| compound | symmetry | method | result |
|---|---|---|---|
| C12H34Cl2N4O2P2Pt | P-1 | r²SCAN+rVV10 | elastic constant (C45) -2.1 GPa; elastic constant (C46) 2.3 GPa; elastic constant (C56) -0.3 GPa |
| C21H16ClNO | P-1 | r²SCAN+rVV10 shifted to the HSE06 gap | refractive index at long wavelengths 1.86; electronic permittivity 3.47; refractive index at 589 nm 1.96; birefringence at long wavelengths 0.332; birefringence at 589 nm 0.453; Abbe number 10 |
| NiPt2Sc3Sn3 | P-62m | DFT-r2SCAN | energy of formation -0.97 eV per atom |
| BaLa(BO3)2 | C2/c | DFT-r2SCAN | states at the Fermi level 0.33 per eV per atom |
| MnNbRu2 | P4/mmm | DFT-r2SCAN | volume 14.7 Å³ per atom |
| Ba2CuGa3 | Pmm2 | DFT-r2SCAN | net moment 0.11 μB per atom |
| O8P2V3 | P21/c | r²SCAN+U shifted to the HSE06 gap | refractive index at long wavelengths 1.77; electronic permittivity 3.13; refractive index at 589 nm 1.79; birefringence at long wavelengths 0.056; birefringence at 589 nm 0.059; Abbe number 43 |
| CoIr2 | P-3m1 | DFT-r2SCAN | mean Bader basin volume (Co) 10.2 Å³; mean Bader basin volume (Ir) 14.8 Å³ |
| Au2BaGeSn | P4/nmm | DFT-r2SCAN | states at Fermi level with spin-orbit coupling 0.44 per eV per atom |
| BaAl2As2 | P21/c | r²SCAN+rVV10 | mean Bader charge (Ba) 1.37 e; mean Bader charge (Al) 1.36 e; mean Bader charge (As) -2.04 e |
| MoO8WZr | R3 | DFT-r2SCAN | energy of formation -2.60 eV per atom |
| BiSe4Sr2 | Pbam | r²SCAN+rVV10 | field gradient Vzz (Sr) -2.93 ×10²¹ V/m²; field gradient's asymmetry (Sr) 0.99; quadrupole coupling size (Sr) 21.6 MHz; highest NQR line (Sr) 3.30 MHz; field gradient Vzz (Bi) -21.5 ×10²¹ V/m²; field gradient's asymmetry (Bi) 0.08 |